Calculated properties

binary-encounter-Bethe (BEB) theory on Hartree-Fock orbitals with an ωB97M-V threshold predicts that gaseous Al(OAc)2 (name: bis(acetato)aluminium) (remark: not checked against measurements) has an electron-impact ionization rate constant (Maxwellian EEDF, Te = 2 eV) of 7.5e-16 m³/s, an electron-impact ionization rate constant (Maxwellian EEDF, Te = 3 eV) of 3.7e-15 m³/s, an electron-impact ionization rate constant (Maxwellian EEDF, Te = 5 eV) of 1.9e-14 m³/s and an electron-impact ionization rate constant (Maxwellian EEDF, Te = 10 eV) of 9.6e-14 m³/s.

binary-encounter-Bethe (BEB) theory on Hartree-Fock orbitals with an ωB97M-V threshold gives gaseous SnF2Cl2 (name: dichlorodifluorotin) (remark: not checked against measurements) an electron-impact ionization rate constant (Maxwellian EEDF, Te = 2 eV) of 6.3e-17 m³/s, an electron-impact ionization rate constant (Maxwellian EEDF, Te = 3 eV) of 8.5e-16 m³/s, an electron-impact ionization rate constant (Maxwellian EEDF, Te = 5 eV) of 8.1e-15 m³/s and an electron-impact ionization rate constant (Maxwellian EEDF, Te = 10 eV) of 5.4e-14 m³/s.

binary-encounter-Bethe (BEB) theory on Hartree-Fock orbitals with an ωB97M-V threshold gives gaseous Mo(NCMe)2 (name: bis(acetonitrile)molybdenum) (remark: not checked against measurements; Hartree-Fock's electronic state may differ from DFT's) an electron-impact ionization rate constant (Maxwellian EEDF, Te = 2 eV) of 1.3e-14 m³/s, an electron-impact ionization rate constant (Maxwellian EEDF, Te = 3 eV) of 3.6e-14 m³/s, an electron-impact ionization rate constant (Maxwellian EEDF, Te = 5 eV) of 9.2e-14 m³/s and an electron-impact ionization rate constant (Maxwellian EEDF, Te = 10 eV) of 2.4e-13 m³/s.

binary-encounter-Bethe (BEB) theory on Hartree-Fock orbitals with an ωB97M-V threshold predicts that gaseous Sr(C5Me5) (name: (pentamethylcyclopentadienyl)strontium) (remark: not checked against measurements) has an electron-impact ionization rate constant (Maxwellian EEDF, Te = 2 eV) of 9.3e-15 m³/s, an electron-impact ionization rate constant (Maxwellian EEDF, Te = 3 eV) of 2.9e-14 m³/s, an electron-impact ionization rate constant (Maxwellian EEDF, Te = 5 eV) of 8.9e-14 m³/s and an electron-impact ionization rate constant (Maxwellian EEDF, Te = 10 eV) of 2.8e-13 m³/s.